Calculated properties

Compound & Case & Functional & Remark & Result \\
\hline
a-Zr$_{0.76}$Ni$_{0.24}$ & - & DFT-r2SCAN & a learned potential made the glass & constant-volume specific heat (harmonic approximation, 500 K) 0.294 J/g·K; constant-volume specific heat (harmonic approximation, 600 K) 0.296 J/g·K \\
non-crystalline Al$_{0.48}$Si$_{0.36}$P$_{0.16}$O$_{1.84}$ & - & r2SCAN+rVV10 & a learned potential made the glass & constant-volume specific heat (harmonic approximation, 500 K) 0.982 J/g·K; constant-volume specific heat (harmonic approximation, 600 K) 1.04 J/g·K \\
non-crystalline Al$_{0.59}$Si$_{0.41}$O$_{1.705}$ & - & r2SCAN+rVV10 & a learned potential made the glass; this method failed its lab check; its conductivities tend to be low & thermal conductivity at 600 K from Allen-Feldman theory 1.31 W/m-K \\
non-crystalline HfLuAlO$_{x}$N$_{y}$ (Hf:Lu:Al = 73:16:11, O:N = 50:50) & - & r2SCAN+rVV10 & a learned potential made the glass & high-frequency relative permittivity (ε$_{∞}$) 5.65; static dielectric constant 25.7 \\
amorphous Zr2Al2O7 & interstitial Na, mean over sites & DFT-HSE06 & this method missed its lab check; a learned potential made the glass; only 1 of 6 sites gave a value & 0 → +1 charge transition level above the valence band top, atoms fixed in the relaxed structure of charge state 0 3.16 eV; vertical charge transition level below the CBM, charge 0 to +1 1.82 eV \\
non-crystalline Ta$_{0.63}$Si$_{0.24}$La$_{0.13}$O$_{2.25}$ & - & r2SCAN+rVV10 & a learned potential made the glass; this method failed its lab check; its conductivities tend to be low & thermal conductivity at 100 K from Allen-Feldman theory 0.337 W/m-K; thermal conductivity at 150 K from Allen-Feldman theory 0.449 W/m-K; thermal conductivity at 200 K from Allen-Feldman theory 0.529 W/m-K; thermal conductivity at 250 K from Allen-Feldman theory 0.588 W/m-K; thermal conductivity at 400 K from Allen-Feldman theory 0.693 W/m-K; thermal conductivity at 500 K from Allen-Feldman theory 0.730 W/m-K \\
non-crystalline Hf$_{0.64}$Mg$_{0.19}$Nb$_{0.1}$Al$_{0.07}$O$_{1.825}$ & - & r2SCAN+rVV10 & a learned potential made the glass; this method failed its lab check; its conductivities tend to be low & thermal conductivity at 600 K from Allen-Feldman theory 1.03 W/m-K \\
non-crystalline Mg$_{0.57}$Si$_{0.43}$O$_{1.43}$ & - & a learned potential & - & mass density (ρ) 2.700 g/cm³; number density 80.945 atoms/nm³; mean cation coordination number 4.478 \\
non-crystalline SiAlO$_{x}$N$_{y}$ (Si:Al = 66:34, O:N = 35:65) & - & r2SCAN+rVV10 & a learned potential made the glass; this method failed its lab check; its conductivities tend to be low & diffuson thermal conductivity (Allen-Feldman) at 300 K 1.34 W/m-K; 300 K thermal diffusivity 0.620 mm²/s \\
non-crystalline Ge$_{0.54}$Si$_{0.26}$Ti$_{0.2}$O$_{2}$ & - & DFT-r2SCAN & a learned potential made the glass & static dielectric constant 6.704 \\
non-crystalline Zn$_{0.57}$In$_{0.43}$O$_{1.21}$ & - & r2SCAN+rVV10 & a learned potential made the glass; this method failed its lab check; its conductivities tend to be low & thermal conductivity at 100 K from Allen-Feldman theory 0.467 W/m-K; thermal conductivity at 150 K from Allen-Feldman theory 0.597 W/m-K; thermal conductivity at 200 K from Allen-Feldman theory 0.684 W/m-K; thermal conductivity at 250 K from Allen-Feldman theory 0.743 W/m-K; thermal conductivity at 400 K from Allen-Feldman theory 0.830 W/m-K; thermal conductivity at 500 K from Allen-Feldman theory 0.855 W/m-K \\
amorphous AlN & interstitial Ag, mean over sites & DFT-HSE06 & this method missed its lab check in oxides; a learned potential made the glass; only 3 of 6 sites gave a value; often inside a band & +1 → +2 charge transition level above the valence band top, atoms fixed in the relaxed structure of charge state +1 -0.54 eV; vertical charge transition level below the CBM, charge +1 to +2 4.05 eV \\